## Pca2_1 ZrO2 (011) slab in vacuum (8 cation layers), polar direction c, 38 Å² surface cell with 2 F⁻ attached to the positive face and 2 O exchanged for F on the negative face
HSE06 on r²SCAN+rVV10 geometries results
remark: not checked against measurements; it may have no barrier to the lower form; only metastable
vacuum level (VL) offset of the +P face with respect to the −P face: 0.36 eV

## Pca2_1 HfO2 (101) slab in vacuum (8 cation layers), polar axis: c, adsorbates: none
r²SCAN on r²SCAN+rVV10 geometries results
remark: not checked against measurements; it may have no barrier to the lower form; only metastable
vacuum level (VL) offset of the +P face with respect to the −P face: -2.64 eV

## a free-standing (111) film of 5 cation layers cut from polar orthorhombic (Pca21) Hf0.5Zr0.5O2, polar axis c, Hf and Zr in alternate planes, with 1 × (F⁻ added on the positive face and H⁺ added on the negative face) per 45 Å² cell
PBEsol on r²SCAN+rVV10 geometries results
remark: not checked against measurements; sensitive to the arrangement of H
vacuum level (VL) offset of the +P face with respect to the −P face: 1.13 eV

## 10-cation-layer free-standing (0001) slab of hexagonal wurtzite GaN (P63mc), clean surface
PBEsol on r²SCAN+rVV10 geometries results
remark: not checked against measurements; the relaxation didn't fully converge; unsure, as the film's gap is nearly or fully closed in r2SCAN+rVV10
vacuum level (VL) offset of the +P face with respect to the −P face: -1.92 eV